Calculated properties

compound, system, functional, remark, result
clean Si(001)-2×1 with −1.5% in-plane biaxial strain, "reaction Al (second layer) + Si (top layer) → Al (top layer) + Si (second layer) (direct exchange between the top two layers; the two bonded atoms swap places directly, with no adatom or vacancy to help), slab model with a 2.29 nm² lateral cell", r2SCAN+rVV10, not checked against measurements; the reference surface relaxed to a lower form, activation barrier 1.34 eV; reverse barrier 1.75 eV
amorphous Al2O3 with 7.2 OH per nm², "reaction PCl3 → PCl2* + Cl*, 1.11 nm² cell", HSE06-D3(BJ)//r2SCAN+rVV10, r2SCAN+rVV10 missed its lab check on barriers; a lower path may exist; includes a surface proton's move; one patch of a glass that a learned potential made; the slab has a lower form, activation barrier (from the adsorbed state) 1.24 eV
amorphous SiO2 with 4.1 OH per nm², "reaction C8H11O2Si* + H* → C6H6 + C2H6O2Si* at a full inhibitor layer of trimethoxy(phenyl)silane (bound by SiPh(OMe)3 + H* → SiC8H11O2* + CH4O; 2.1 per nm²), 1.45 nm² cell", HSE06-D3(BJ)//r2SCAN+rVV10, r2SCAN+rVV10 missed its lab check on layers' densities and losses; one patch of a glass that a learned potential made; the slab has a lower form, activation barrier 1.93 eV; reaction energy (to the adsorbed products) -0.85 eV; reaction energy (to the separated products) -0.34 eV; desorption energy of the gaseous product 0.51 eV
"Si(100)-2×1:H, with a single H on every dimer atom", "reaction Mo(NMe2)4 → Mo(NMe2)3* + NMe2* (opening one of the surface's Si-Si bonds; Mo(NMe2)4 = tetrakis(dimethylamido)molybdenum), 1.18 nm² of surface per supercell", optB88-vdW//r2SCAN+rVV10, r2SCAN+rVV10 missed its lab check on barriers; a higher saddle may lie on the way; a structure isn't fully relaxed; an electron probably moves on adsorption; an unconfirmed saddle, activation barrier (from the adsorbed state) 1.01 eV
bare Cu(111) surface, "reaction aniline → C6H6N* + H* (by C-H scission), 0.88 nm² of surface per supercell", RPBE//r2SCAN+rVV10, r2SCAN+rVV10 missed its lab check on barriers, activation barrier (from the adsorbed state) 1.34 eV; transition-state energy (relative to the separated reactants) 1.85 eV
(0001) face of beta-Si3N4 carrying 6.0 NH2 and 6.0 NH groups per square nanometer, "etch step (*N)2(*NH)Si(SH) + HF(g) → (*N)2(*NH)SiF + H2S(g) (HF replacing SH), simulation box with 1.50 nm² in-plane area", HSE06-D3(BJ)//r2SCAN+rVV10, r2SCAN+rVV10 missed its lab check on barriers, activation barrier (from the adsorbed state) 1.96 eV; transition-state energy (relative to the separated reactants) 1.52 eV; reverse barrier (from the adsorbed products) 2.55 eV
otherwise uncovered (11-20) surface of AlN, "reaction H* + H* → H2(g) (recombinative desorption) at two bonded surface atoms (Al-H and N-H), slab model with a 1.07 nm² lateral cell", rev-vdW-DF2//r2SCAN+rVV10, r2SCAN+rVV10 missed its lab check on barriers, activation barrier 1.48 eV; reverse barrier (from the adsorbed products) 0.86 eV
Ge(100)-(2×1)-H with singly H-terminated dimer atoms, "reaction Ge-H* + SiH3(NiPr2) → Ge-SiH3* + HNiPr2 (ligand exchange on a hydrogen-ended surface), slab model with a 1.28 nm² lateral cell", HSE06-D3(BJ)//r2SCAN+rVV10, not checked against measurements, "activation barrier (from the adsorbed state) 0.50 eV; transition-state energy (relative to the separated reactants) -0.10 eV; reverse barrier (from the adsorbed products) 0.53 eV; overall barrier (largest rise from any state to a later one, desorption included) 0.52 eV"
4H-SiC (000-1) surface with all dangling bonds capped by H, "reaction H* + H* → H2(g) (recombinative desorption) at two neighbouring top atoms (C-H and C-H), slab model with a 0.98 nm² lateral cell", r2SCAN+rVV10, this method missed its lab check on barriers; a spin crossing wasn't calculated, activation barrier 4.51 eV
clean GaN (10-10) facet, "reaction Be (adatom) + Ga (top layer) → Be (top layer) + Ga (adatom) (an adatom's exchange into the top layer), slab model with a 1.32 nm² lateral cell", RPBE//r2SCAN+rVV10, not checked against measurements, activation barrier 0.42 eV; reverse barrier 2.67 eV
Re(0001) with 1.0 F per nm² on its terrace, "etch step *ReF5 + *F → ReF6(g) (the Re is an adatom, and takes F from the terrace), 1.05 nm² cell", rev-vdW-DF2//r2SCAN+rVV10, not checked against measurements; a higher saddle may lie on the way, activation barrier 0.99 eV; reverse barrier (from the adsorbed products) 0.03 eV
amorphous Ta2O5 with 4.7 OH per nm², "reaction O-H* + O-Hf(NMe2)3* → (O)2Hf(NMe2)2* + HNMe2 (later ligand exchange; following O-H* + Hf(NMe2)4 → O-Hf(NMe2)3* + HNMe2; the grafted Hf is bonded to one O and one OH of the surface), 1.27 nm² cell", RPBE//r2SCAN+rVV10, r2SCAN+rVV10 missed its lab check on barriers; one patch of a glass that a learned potential made, "activation barrier (from the start of the path) 0.74 eV; reverse barrier (from the adsorbed products) 1.32 eV; overall barrier (largest rise from any state to a later one, desorption included) 1.08 eV"
GaN(10-10) surface without adsorbates, "reaction SiMe3(NMe2) → SiMe3* + NMe2* (dissociative adsorption), slab model with a 0.99 nm² lateral cell", rev-vdW-DF2//r2SCAN+rVV10, r2SCAN+rVV10 missed its lab check on barriers, activation barrier (from the adsorbed state) 0.45 eV; transition-state energy (relative to the separated reactants) -1.06 eV; reverse barrier 0.80 eV
"TiN(111), with a full layer of NH in the places of the next N", "reaction N-H* + HfCl4 → N-HfCl3* + HCl (first ligand exchange), 0.93 nm² cell", rev-vdW-DF2//r2SCAN+rVV10, r2SCAN+rVV10 missed its lab check on barriers, "activation barrier (from the adsorbed state) 0.37 eV; transition-state energy (relative to the separated reactants) -0.95 eV; reverse barrier (from the adsorbed products) 0.50 eV; overall barrier (largest rise from any state to a later one, desorption included) 0.40 eV"
amorphous Ta3N5, "reaction Ta-N + H2O → Ta-OH + H-N of one molecule with one Ta-N bond, at one 2.06 Å bond picked for a low transition state, with the attacked Ta bonded to 6 N, and the leaving N to 3 Ta at angles of 103° and 119° to the bond", rev-vdW-DF2 on r2SCAN+rVV10 geometries, "barely checked against measurements; a learned potential made the glass; other bonds change too; probably about 0.2 eV too low, to judge by coupled cluster on molecules; the search is unsure in glasses with a metal; includes the molecule's move from another atom, where it may react more easily; the attacked bond doesn't fully break", activation barrier (from the molecule's lowest state beside the bond) 0.40 eV
amorphous HfO2 film surface with an areal OH density of 6.7/nm², "reaction O-H* + Ru(EtCp)2 → O-Ru(EtCp)* + EtCpH (Ru(EtCp)2 = bis(ethylcyclopentadienyl)ruthenium) at a full inhibitor layer of 3-hexyne (bound by hexyne + H* → C6H11*; 2.5 per nm²), less one molecule per cell,, 1.19 nm² of surface per supercell", r2SCAN+rVV10, "not checked against measurements; crowded by its periodic images; from a constrained structure, not a true saddle; one patch of a glass that a learned potential made", activation barrier (from the adsorbed state) 2.36 eV
BPSG oxide with atomic ratios B/Si = 3/14 and P/Si = 2/14 (simulation cell Si28B6P4O75), "reaction P=O + H2O → P(OH)-OH of one molecule with one P=O bond, at the bond with the most stable TS found", PBE0-D3(BJ) on r2SCAN+rVV10 geometries, "barely checked against measurements; the glass is a bond-switching model; probably about 0.2 eV too low, to judge by coupled cluster on molecules; a higher saddle may lie on the way", activation barrier (from the molecule's lowest state beside the bond) 0.55 eV
otherwise bare β2(2×4)-reconstructed GaAs(001) surface, "reaction PH3(g) + CH3* → PH2* + CH4(g) (exchange with a surface group; the molecule's H atom bonds to the surface group's C atom, and the rest of the molecule stays on the surface) at a surface Ga atom at the trench's edge, H* on an As next to the site, 2.55 nm² cell", rev-vdW-DF2//r2SCAN+rVV10, not checked against measurements, activation barrier (from the adsorbed state) 1.46 eV; transition-state energy (relative to the separated reactants) 0.83 eV; reverse barrier (from the adsorbed products) 1.18 eV
"alpha-AlF3 (01-12), 5-fold coordinated site", "ligand transfer F* + TiCl4 → Cl* + TiFCl3, which hands Cl to a top Al atom (originally bonded to 5 F), periodic surface cell, 1.92 nm² in area", rev-vdW-DF2//r2SCAN+rVV10, r2SCAN+rVV10 missed its lab check on barriers; a higher saddle may lie on the way; a lower path may exist; the saddle may be that of another motion, activation barrier (from the adsorbed state) 1.04 eV; transition-state energy (relative to the separated reactants) -0.19 eV; reverse barrier (from the adsorbed products) -0.01 eV
otherwise hydrogen-terminated Si(001) 2x1 surface, "reaction H2O(g) → OH* + H* (dissociative adsorption; OH goes to the Si atom and H to the Ge atom) at the two atoms of one dimer (bare Si and bare Ge), slab model with a 2.36 nm² lateral cell", HSE06-D3(BJ)//r2SCAN+rVV10, r2SCAN+rVV10 missed its lab check on barriers, activation barrier (from the adsorbed state) 0.44 eV; transition-state energy (relative to the separated reactants) -0.31 eV; reverse barrier 1.98 eV
clean CoSi2(111) terminated by a Si-Co-Si trilayer, "reaction SiMe3(NMe2) → C5H14NSi* + H* (by C-H scission; SiMe3(NMe2) = (dimethylamino)trimethylsilane), 1.10 nm² of surface per supercell", optB88-vdW//r2SCAN+rVV10, r2SCAN+rVV10 missed its lab check on barriers, activation barrier (from the adsorbed state) 0.68 eV; transition-state energy (relative to the separated reactants) -0.29 eV
amorphous TiO2 film surface with an areal OH density of 4.1/nm², "reaction MoO2(acac)2 → MoO2(acac)* + acac* (MoO2(acac)2 = bis(acetylacetonato)dioxomolybdenum), 1.46 nm² of surface per supercell", r2SCAN+rVV10, "this method missed its lab check on barriers; a higher saddle may lie on the way; a lower, reacted state exists; an unconfirmed saddle; one patch of a glass that a learned potential made", activation barrier (from the adsorbed state) 0.73 eV
"SiOCN glass (H atomic fraction 11%, model stoichiometry Si40O40N18C10H14)", "reaction Si-N + HCl → Si-Cl + H-N of one molecule with one Si-N bond, at the bond with the most stable TS found", r2SCAN+rVV10, "barely checked against measurements; the glass is a bond-switching model; probably about 0.2 eV too low, to judge by coupled cluster on molecules; the attacked bond doesn't fully break", activation barrier (from the molecule's lowest state beside the bond) 0.07 eV
hydroxylated monoclinic ZrO2(001) with 7.5 bridging OH/nm², "reaction O-H* + HfCl4 → O-HfCl3* + HCl (first ligand exchange), slab model with a 1.07 nm² lateral cell", rev-vdW-DF2//r2SCAN+rVV10, r2SCAN+rVV10 missed its lab check on barriers; a higher saddle may lie on the way; a lower path may exist; the saddle covers only a later part of the step, activation barrier (from the adsorbed state) 1.18 eV; transition-state energy (relative to the separated reactants) -1.11 eV; reverse barrier (from the adsorbed products) 0.60 eV
bare Mo(110) surface, "reaction Zr(NMe2)4 → Zr(NMe2)3* + NMe2* (Zr(NMe2)4 = tetrakis(dimethylamido)zirconium), 1.12 nm² of surface per supercell", optB88-vdW//r2SCAN+rVV10, r2SCAN+rVV10 missed its lab check on barriers; a higher saddle may lie on the way; crowded by its periodic images, activation barrier (from the adsorbed state) 0.45 eV
OH-covered a-InGaZnO4 with 6.9 OH nm⁻², "reaction O-W(NtBu)2(NMe2)* + H2O → O-W(NtBu)2(OH)* + HNMe2 (co-reactant's ligand exchange; following O-H* + W(NtBu)2(NMe2)2 → O-W(NtBu)2(NMe2)* + HNMe2; the grafted W is bonded to one O and one OH of the surface), slab model with a 1.16 nm² lateral cell", RPBE//r2SCAN+rVV10, r2SCAN+rVV10 missed its lab check on barriers; a higher saddle may lie on the way; one patch of a glass that a learned potential made, activation barrier (from the adsorbed state) 1.36 eV; transition-state energy (relative to the separated reactants) 1.06 eV; reverse barrier (from the adsorbed products) 0.91 eV
bare Ru(0001) surface, "reaction Cl* + SiMe3* → SiMe3Cl (ligand's removal by a reducing agent's fragment; following SiMe3Cl → SiMe3* + Cl*; the grafted Si is bonded to three Ru of the surface), slab model with a 1.01 nm² lateral cell", RPBE//r2SCAN+rVV10, not checked against measurements; a higher saddle may lie on the way; a lower path may exist, "activation barrier 1.40 eV; reverse barrier (from the adsorbed products) 0.92 eV; overall barrier (largest rise from any state to a later one, desorption included) 1.40 eV"
"hydroxylated bixbyite In2O3(111), with 3.4 bridging OH per nm²", "reaction O-ZnEt* + H2O → O-Zn(OH)* + C2H6 (co-reactant's ligand exchange; following O-H* + ZnEt2 → O-ZnEt* + C2H6; the grafted Zn is bonded to one O and one OH of the surface), 1.78 nm² cell", r2SCAN+rVV10, this method missed its lab check on barriers, activation barrier (from the adsorbed state) 1.23 eV; transition-state energy (relative to the separated reactants) 0.14 eV; reverse barrier (from the adsorbed products) 1.01 eV